formula & space group & system & method & remark & result \\
\hline
CsAuSe$_{3}$ & C2/c & (001) surface, 7.1 Å thick film & DFT-HSE06 & - & ionization energy 5.4 eV \\
CrAl4 & - & (101) film, about 12 Å thick ({215} on the underlying tetragonal axes), with Au for the outermost Al & vdW-DF-cx & - & net magnetic moment 0.3 μB/atom \\
CaLaPd4Ge2 & P-6m2 & Sn substituting for Ge, 1 in 8 & MACE-MPA-0 (machine-learned potential) & - & substitution energy 0.0 eV \\
UNi2In & Fm-3m & (110) surface, 9.0 Å film & DFT-PBEsol & - & density of states within about 0.2 eV of the Fermi level 1.858 states/eV per atom; spin polarisation near the Fermi level 57.46 %; largest spin moment on one atom 1.915 μB \\
InCr$_{4}$CoSe$_{8}$ & F$\bar{4}$3m & neutral Co-on-Se antisite defect (next to 1 Co and 3 Cr), vs. pure elements, 28 atoms/cell & DFT-PBEsol & doubtful & formation energy 3.9 eV \\
RhNbO$_{4}$ & I4$_{1}$md & (100) surface, 10.1 Å thick film & mBEEF & doubtful: it includes the strain energy of another functional's geometry & surface energy 1.0 J/m2 \\
CaNiAsN & P4/nmm & (100) surface, 7.3 Å thick film & BEEF-vdW & - & work function 3.4 eV \\
LiSr2Fe2N3 & C2/c & - & DFT-r2SCAN & - & largest spin moment on one atom 2.555 μB \\
La$_{2}$NiTiO$_{6}$ & R$\bar{3}$ & - & DFT-HSE06 & not the ground state & net magnetic moment 0.2 μB/atom \\
Si$_{3}$C & P$\bar{3}$m1 & - & PBEsol+D3(BJ) & - & density of states within about 0.4 eV of the Fermi level 0.191 states/eV per atom \\
Y$_{6}$Zn$_{5}$Sn & C2/m & In substitutional on Zn (site 2 of 3), 1 of 10 replaced & r²SCAN-L & - & density of states within about 0.4 eV of the Fermi level 0.687 states/eV per atom \\
CrAsTe & Pca2$_{1}$ & - & DFT-PBEsol & - & hole mass (harmonic mean over directions) 0.394 m_e; shear modulus (Hill average) 52.02 GPa; Young's modulus (Hill average) 130.3 GPa; largest spin moment on one atom 2.873 μB; Poisson's ratio (Hill average) 0.252; longitudinal speed of sound in a polycrystal 4.797 km/s \\
Sc$_{2}$AgGa & P4/mmm & (110) surface, 4.7 Å thick film & r²SCAN+SOC & - & surface energy 1.3 J/m2 \\
Rb3OI & Pm-3m & Cl substituting for I, 1 in 7 & DFT-HSE06 & doubtful: it includes the strain energy of another functional's geometry & substitution energy -0.4 eV \\
Sc$_{3}$InO$_{2}$ & Pmmn & neutral vacant O site, periodic cell with 24 atoms & HISS+SOC & - & density of states within about 0.4 eV of the Fermi level 0.281 states/eV per atom \\
Y$_{3}$GeC & Cmcm & neutral vacant Ge site, vs. pure elements, 30 atoms/cell & DFT-r2SCAN & - & formation energy 2.8 eV \\